DFT results

According to HSE06, an N DB with two Si back bonds near the Si2N2O/(001) Si interface (3.2 Å into the amorphous Si2N2O from interface 2, total charge 0, reaction: N• + H2 → N-H + H) (remark: one path at one site in one model; only one step of a longer route, starting from an intermediate; not checked against measurements) has an apparent activation energy relative to the separated neutral dangling bond and gas-phase H2 of 0.56 eV and an EFS relative to neutral DB + H2(g) of -0.36 eV.
At the HISS level, a threefold-coordinated C adatom in a hollow site, bonded to three Si and carrying a dangling bond, near SiO2 on the polar faces of 4H-SiC (model 3) (0.5 Å into the amorphous SiO2 from interface 1, the Si face, (0001), of 4H-SiC against SiO2, total charge 0, reaction: C• + H2 → C-H + H) (remark: one path at one site in one model; the same calculation in HSE06 missed its lab check) shows an apparent activation energy relative to the separated neutral dangling bond and gas-phase H2 of 0.54 eV and an asymptotic reaction energy (separated reactants to separated products) of -0.23 eV.